DFT results

formula	symmetry	system	functional	remark	result
Cu3Au-type HfIr₃	-	-	r2SCAN, from the Fermi surface	-	average unscreened plasma frequency 5.94 eV
PtIn31S32	P1	-	r2SCAN	-	volume 24.1 Å^3/atom
ThSnPo	P4/nmm	-	r2SCAN	-	theoretical bandgap energy 0.00 eV
(010)-oriented RbPrCdTe₃ surface	Cmcm	-	band alignment in G0W0 (on r2SCAN's bands)	4f levels left out	G0W0 ionization potential 4.43 eV; electron affinity from one-shot GW 1.63 eV; G0W0 hole injection barrier from rutile TiO₂ -3.75 eV; lowest carrier injection barrier from rutile-phase TiO₂ in one-shot GW -3.75 eV; G0W0 conduction band offset at the most stable surface relative to rutile TiO₂ 3.16 eV
Ti₆Ni₇Ga₁₆	Fm3̄m	-	BEEF-vdW	-	volume 14.7 Å^3/atom
PtSeS	P3m1	-	r2SCAN+D4	-	formation energy per atom -0.44 eV/atom
(001)-oriented BaCu₉Si₄ surface	I4/mcm	-	r2SCAN	-	WF 2.78 eV
Sr₂Cu₂CoO₂S₂	I4/mmm	-	r2SCAN+rVV10	-	m*_DOS,e 0.66 m_e; DOS effective mass md* for holes 8.33 m_e; minimum energy separation to the next conduction band for states near the CBM 0.04 eV; electron effective mass in the lightest direction 0.68 m_e; maximum directional electron effective mass 1.11 m_e; energy separation between the CBM and the opposite-spin conduction band edge 0.00 eV
(100)-oriented Au₂SnSe₂S surface	Cmc2₁	-	r2SCAN+rVV10	the crystal distorts in a learned potential	depth of the conduction band minimum below the vacuum level in semilocal DFT 5.01 eV; ionisation energy I at the semilocal level 5.10 eV
ZnAlAsSe	R3m	-	HSE06	-	theoretical direct band gap 2.47 eV
Ca₂Ni₄Ge₃P	P4mm	-	r2SCAN	-	formation energy per atom -0.65 eV/atom
Sr16CrGe15O48	Fm-3m	-	r2SCANh	the magnetic order is undecided	max. atomic moment 1.68 μ_B; saturation magnetization 0.03 T
(112̄0)-oriented Sb₂TeSe₂ surface	R3m	-	r2SCAN+rVV10	-	specific surface energy 0.48 J m-2
(102)-oriented Fe₂GeSi surface	P4/mmm	no spin	r2SCAN	-	specific surface energy 1.42 J m-2
ZnTe	F-43m	-	r2SCAN	no self-trapped carrier was found	EST (hole) 0.00 eV
Mo13O33	C2	-	r2SCAN	the magnetic order is undecided	max. atomic moment 0.14 μ_B; saturation magnetization 0.01 T; unsigned degree of spin polarisation at EF 3 %; energetic preference for ferromagnetism over the lowest-lying alternative ordering 2 meV per magnetic atom
(101)-oriented Ti₂Ge₃ surface	Cmce	-	r2SCAN	on (101), next to Ge and Ti	H₂ dissociated-state energy with the fragments next to each other (r2SCAN meta-GGA) 0.19 eV
Cu2CdSnTeSe3	Cm	-	r2SCAN	-	density 5.80 g/cm³; decomposition energy (negative if stable) 20 meV/atom; atomisation energy per atom 3.14 eV/atom
half-Heusler LiInGe	-	-	r2SCAN+rVV10	-	magnetic moment per atom 0.00 μ_B/atom
Zn₄Se₃S	I4̄2m	-	r2SCAN+rVV10	-	formation energy per atom -0.86 eV/atom
antifluorite lithium oxide	-	-	r2SCAN+rVV10	-	magnetic moment per atom 0.00 μ_B/atom
Ni3RhSi8	Pm-3m	(111) surface, no spin	RPBE	-	WF 4.63 eV
Cu15Ge4	I-43d	(111) surface	RPBE	-	adsorption energy of atomic nitrogen at the GGA-RPBE level 1.41 eV
La₁₁Au₁₂ZnBi₁₆	P1	-	HSEsol	-	volume 26.8 Å^3/atom